Simulation summary

[RPBE] the fcc Rh(111) / about 10 Å of melt-quenched Ta3SiN2 / fcc Rh(111) junction, the lowest in energy of 3 small samples, listed from the bottom up, close-packed rows parallel, the two leads aligned (remark: the same calculation in r2SCAN missed its lab check; a learned potential made the glass; the parted faces rebuild): relaxed work of separation (at the weakest rigid cut) = 2.70 J/m²
[GGA-PBEsol] Heusler Ni2HfAl in Fm-3m, r2SCAN structure: mean Fermi velocity = 4.26 ×10⁵ m/s
[a mean-field microkinetic model on RPBE//rev-vdW-DF2 (worse than guessing on published processes)] thermal Al3Ta ALD with the Ta(CH3)3Cl2–Al(N(CH3)2)3–H2 pulse sequence on the Al-terminated Al3Ta(110) starting surface, doses: 10 Pa for 2 s then 100 Pa for 10 s then 100 Pa for 10 s, with 5 s purges (remark: this model missed its lab check; growth from the precursor alone may be false; the model has no sink for the precursor's carbon, so any that stays limits growth; saturation is unsure, as dense layers rebuild the surface; no growth of Al3Ta; that may be false, as this functional puts deposition too far uphill; not yet steady): net Al growth per cycle (200 °C) = 0.00 atoms/nm², net Ta growth per cycle (200 °C) = 0.00 atoms/nm²
[RPBE ΔSCF on r²SCAN+rVV10 geometries] bare W(110), C atom (in C5O5W; bonded to O and W, and to 3 W of the surface; C-O 1.38 Å, C-W 2.25 Å, C-surface W 2.09 to 2.27 Å) of reacted W(CO)6 (split into C5O5W (on W) and CO (on W)), coverage 0.88 per nm² (remark: its lab check passed, but had no case like this; other products may be lower): core-level C 1s binding energy (from the Fermi level, calibrated to one measured line) = 284.40 eV
[HISS] V_O in a-In-Ga-Zn-O (In:Ga:Zn = 2:3:1) (remark: a learned potential made the glass; leaves out levels buried in the valence band; some of its traps are shallow in r2SCAN, and may ionise in a larger cell): standard deviation over sites of the filled Kohn-Sham defect level (charge 0) = 0.62 eV
[PW6B95-D3(BJ)//ωB97X-D3(BJ)] gas-phase abstraction pathway from IrCl(CO)3 + H to Ir(CO)3 + HCl (remark: the same calculation in ωB97M-V missed its lab check on transition metals' reaction enthalpies; strong spin-orbit coupling is left out): reaction enthalpy at 298 K = -45.6 kJ/mol
[HSE] wurtzite Al0.83Sc0.17N with La on 2.08% of the cation sites, stress-free, one quasi-random Al39Sc8LaN48 cell, single domain (remark: not checked against measurements): elastic constant C11 = 337 GPa, elastic constant C12 = 142 GPa, elastic constant C13 = 124 GPa, elastic constant C33 = 278 GPa, elastic constant C44 = 102 GPa
[HISS] N(Si)2 dangling-bond defect near the interfaces of Si3N4 with the polar faces of GaN, 3.3 Å into the amorphous Si3N4 from interface 2, the N face, (000-1), of GaN against Si3N4, total charge 0, reaction: N-H → bare N + H on a nearby anion (remark: one path at one site in one model; not checked against measurements): energy of the transition state relative to the neutral passivated site alone = 2.17 eV, energy of the final state relative to the neutral passivated site alone = 1.64 eV
[harmonic transition-state theory on r²SCAN+rVV10//rev-vdW-DF2] reaction Ir(acac)3* → Ir(CH3C(O)CC(CH3)O)(acac)2* + H* on Ir(111) precovered with 5.0 O per nm², 1.61 nm² cell, acac: acetylacetonate (remark: the same calculation in rev-vdW-DF2 missed its lab check on clean surfaces' barriers; may be too fast, as any rise to the separated fragments isn't counted): log10 of the forward rate constant in s⁻¹ (200 °C) = 8.7, log10 of the forward rate constant in s⁻¹ (300 °C) = 9.4, log10 of the forward rate constant in s⁻¹ (400 °C) = 10.0
[rev-vdW-DF2//PBE0-D3(BJ)] the gas-phase reaction BH2N(C(CH3)(NCH3))(CH3) → CH3NC(CH3)NCH2 + BH3 (remark: not checked against measurements): reaction enthalpy at 298 K = 273.1 kJ/mol
[r²SCAN] amorphous In-Ga-Zn oxide (In:Ga:Zn = 5:1:6), O atom (bonded to 2 In and 1 Zn; 3.75 Å from the defect) at interstitial H (charge -1; as H on metal; nearest metals In at 1.9 Å, In at 2.0 Å, In at 2.2 Å, Zn at 2.9 Å and In at 3.5 Å) (remark: not checked against measurements; a learned potential made the glass; usually not the lowest form at this charge; includes a lasting rearrangement of the glass; without the cell's charged background, about 0.2 eV higher per unit of positive charge; with the core hole its sign may differ): initial-state O 1s binding-energy shift (relative to its element's mean in the defect-free film) = -0.24 eV, initial-state O 1s binding-energy shift (relative to the same atom without the defect) = -0.11 eV
[ωB97M-V//ωB97X-D3(BJ)] gas-phase protolysis Rh(cod)Cp + HCOOH → Rh(HCOO)(cod) + CpH, cod: 1,5-cyclooctadiene (remark: this method missed its lab check on transition metals' reaction enthalpies): reaction enthalpy at 298 K = 67.7 kJ/mol, Gibbs energy of reaction at 100 °C and 1 bar = 66.2 kJ/mol, Gibbs energy of reaction at 200 °C and 1 bar = 65.7 kJ/mol, Gibbs energy of reaction at 300 °C and 1 bar = 65.3 kJ/mol, Gibbs energy of reaction at 400 °C and 1 bar = 64.8 kJ/mol
[r²SCAN-D4//ωB97X-D3(BJ)] gas-phase dissociative electron attachment e⁻ + SnCl3(acac) → SnCl3⁻ + acac, acac: acetylacetonato (remark: not checked against measurements): thermochemical threshold energy at 0 K = -0.98 eV
[r²SCAN+rVV10] a-InGaZnO4 functionalized with OH at 6.9 groups/nm², C atom (bonded to O and 2 C, and to O of the surface) of intact adsorbed hexafluoroacetylacetone (enol), adsorbate coverage of 0.86 per nm² (remark: one small patch, and a learned potential made the glass; the surface is metastable, as it has a lower form; at best metastable, as a reacted form is lower; a bond of the surface opens): bond length C-O = 1.41 Å, shortest bond length C-C = 1.50 Å, longest bond length C-C = 1.54 Å, bond length C-O (to the surface) = 1.42 Å, height above the adsorbate-free surface's top heavy atom = 1.0 Å
[rev-vdW-DF2] elementary step C5H6* → C5H5* + H* on the Al/Rh-terminated (110) surface of RhAl (remark: this method missed its lab check): activation barrier from the adsorbed reactant = 0.92 eV, energy of the transition state relative to the gas-phase reactant = -0.75 eV
[transition-state theory on HSE06-D3(BJ)//r²SCAN+rVV10 with a ωB97M-V cluster correction] Ge(100)-2×1 covered by OH and H (one each per dimer), same-side OH arrangement along the dimer row, reaction O-H* + MoO2Cl2 → O-MoO2Cl* + HCl (first ligand exchange), A = 1.28 nm² per surface cell (remark: r2SCAN+rVV10 missed its lab check on barriers): log10 of the rate constant of crossing the barrier in s⁻¹ (from the adsorbed state, 100 °C) = 4.7, log10 of the rate constant of crossing the barrier in s⁻¹ (from the adsorbed state, 200 °C) = 6.4, log10 of the rate constant of crossing the barrier in s⁻¹ (from the adsorbed state, 300 °C) = 7.5, log10 of the rate constant of crossing the barrier in s⁻¹ (from the adsorbed state, 400 °C) = 8.3